First-principles data

DFT (r2SCAN) run on orthorhombic N3NbV [Cmcm, orthorhombic], (023) surface plane finished: surface energy = 1.5 J/m2
DFT (r2SCAN) run on tetragonal As2NiRhTb [P4/nmm, tetragonal], (112) surface plane, no spin finished: work function = 4.2 eV
r²SCAN+rVV10 run on rhombohedral AlLiMg3Se4Te [R-3m, rhombohedral] finished: calculated band gap = 1.2 eV
r²SCAN+rVV10 run on Rb3NbTeS3 [P1] finished: volume = 34 Å³/atom
r²SCAN+D4 run on triclinic O15S2Te3 [P-1, triclinic] finished: energy of formation = -1.0 eV/atom
DFT (r2SCAN) run on monoclinic N17O4Zr18 [C2/m, monoclinic] finished: density = 6.79 g/cm³, energy above competing phases = 74 meV/atom, cohesive energy = 7.14 eV/atom, states at Fermi level = 0.29 per eV per atom
DFT (r2SCAN) run on rhombohedral Au2Hf3Os2 [R3, rhombohedral] finished: density = 17.45 g/cm³, energy above competing phases = 217 meV/atom, cohesive energy = 6.52 eV/atom, states at Fermi level = 0.50 per eV per atom
DFT (r2SCAN) run on cubic palladium [Fm-3m, cubic] finished: density = 11.80 g/cm³, cohesive energy = 4.10 eV/atom, states at Fermi level = 1.379 per eV per atom; vs lab value: density 12.02 g/cm³ (cubic, 293 K), cohesive energy 90.1 kcal/mol, or 3.91 eV per atom (298 K)
DFT (r2SCAN) run on triclinic AsGe31MoSi16Sn15 [P1, triclinic] finished: shear modulus = 46 GPa, Young's modulus = 113 GPa
DFT (r2SCAN) run on orthorhombic O17Ti9 [Cmcm, orthorhombic] finished: density = 3.94 g/cm³, energy above competing phases = 8 meV/atom, cohesive energy = 6.77 eV/atom, states at Fermi level = 0.16 per eV per atom
hybrid DFT (HSE06) run on CuGaCl4 [I-4] finished: calculated band gap = 3.9 eV
r²SCAN+rVV10 run on orthorhombic aluminum arsenate [Cmmm, orthorhombic] finished: energy of formation = -2.2 eV/atom; vs lab value: AlAsO4 (P3121): formation enthalpy -2.4721 eV/atom (298.15 K)